Calculated properties

crystal  space group  case  functional  result
ScRh₂Ga  Fm3̄m  -  DFT (r2SCAN)  K0 182 GPa
La24V7O45(BO3)  P1  -  hybrid DFT (HSE06)  calculated band-gap energy 2.6 eV
ScZr4N  C2/c  dilute Cu solute  DFT (r2SCAN)  enthalpy of solution of Cu 1.10 eV; heat of solution of copper at its solubility limit 1.63 eV; volume change per Cu solute atom 9.7 Å^3; enthalpy of solution at saturation relative to that from the pure element 0.53 eV
AlTaO4  P2/c  (011) surface  DFT (r2SCAN)  surface energy σ 1.3 J/m2
CaY2O2  I4/mmm  -  r2SCAN+rVV10  E_surf for the lowest-energy termination of the most easily formed face 0.65 J/m2; electron work function for the energetically most favorable surface orientation and termination 3.25 eV
Cu₃Pt₂Ta₂O₁₂  Pn3̄  (100) slab  r2SCAN+U  vacuum work function 6.0 eV
MgCuP  P6̄2m  -  DFT (PBEsol)  atomic volume 14 Å³ per atom
Ni2Pt2Zn3Ge  P4/mmm  (001) surface, no spin  DFT (r2SCAN)  surface energy σ 1.2 J/m2
CdBeTe₂  P4̄2c  -  hybrid DFT (HSE06)  calculated band-gap energy 2.6 eV
BaTiTeO6  P312  -  an optimally tuned hybrid with spin-orbit coupling  calculated band-gap energy 5.0 eV
Y4Sb3O  C2/m  -  DFT (r2SCAN)  mass density 5.87 g/cm3; decomposition energy (negative if stable) 307 meV atom⁻¹; E_coh per atom 4.93 eV per atom; electronic DOS g(EF) 0.27 per eV per atom
Hf₃Ge₂Nb₂N₄  P6̄m2  -  DFT (r2SCAN)  mass density 10.51 g/cm3; decomposition energy (negative if stable) 110 meV atom⁻¹; E_coh per atom 6.62 eV per atom; electronic DOS g(EF) 0.44 per eV per atom
Tl₂W₃O₁₂  Pbcn  -  r2SCAN+U  atomic volume 20 Å³ per atom
Sr₃GeN₃  R3̄  -  DFT (r2SCAN)  K0 70 GPa
CsSc₂S₃  P3̄m1  (011̄2) slab  DFT (r2SCAN)  surface energy σ 0.4 J/m2
Ti₃Ga₂N₂  P3̄m1  -  DFT (r2SCAN)  mass density 5.76 g/cm3; decomposition energy (negative if stable) 44 meV atom⁻¹; E_coh per atom 5.48 eV per atom; electronic DOS g(EF) 0.52 per eV per atom
K₁₆Mo₇O₂₉  Pm  -  DFT (r2SCAN)  formation energy -2.2 eV per atom
Pd4AgZnI  P4/mmm  -  DFT (r2SCAN)  atomic volume 18 Å³ per atom
Ba4MgTeO8  Cmmm  -  r2SCAN+rVV10  magnetization M 0.0 μ_B/atom
Al₁₀Si₂O₁₉  Pm  -  DFT (r2SCAN)  atomic volume 11 Å³ per atom
SnGe3O8  P-421m  (110) surface  DFT (r2SCAN)  surface energy σ 1.1 J/m2
TaNi₂Be  P6₃/mmc  (101̄1) slab, no spin  DFT (PBEsol)  surface energy σ 2.9 J/m2
Ba2In2Se5  Pna21  -  hybrid DFT (HSE06)  calculated direct gap Eg^dir 2.31 eV; calculated Eg (with SOC) 2.22 eV
TlGaO₂  Ima2  -  DFT (r2SCAN)  magnetization M 0.0 μ_B/atom
SiOS  C2  -  r2SCAN+rVV10  calculated band-gap energy 4.3 eV
Gd2MgZrO6  P21/c  -  hybrid DFT (HSE06)  calculated band-gap energy 6.2 eV
Zn₃WO₆  Pa3̄  -  r2SCAN+rVV10  atomic volume 12 Å³ per atom
KTb₃Ni₈As₈  P4/mmm  -  DFT (r2SCAN)  average surface energy of the equilibrium crystal shape 0.70 J/m2; relative area of the most exposed facet family in the Wulff construction 45 %; equilibrium crystal shape (ECS) flatness 2.4; elongation of the equilibrium crystal shape 1; Wulff crystal sphericity 0.82; formation energy of a 5 nm nanoparticle -0.627 eV per atom
MgIn₂O₄  Imma  -  hybrid DFT (HSE06)  calculated direct gap Eg^dir 2.97 eV; calculated Eg (with SOC) 2.97 eV
NaSb₂Te₂  Immm  -  r2SCAN+rVV10  atomic volume 31 Å³ per atom
Mg₃Se₂S  Cmc2₁  (310) slab  r2SCAN+rVV10  surface energy σ 0.6 J/m2
HfCl2  R3m  (11-20) surface  r2SCAN+rVV10  surface energy σ 0.9 J/m2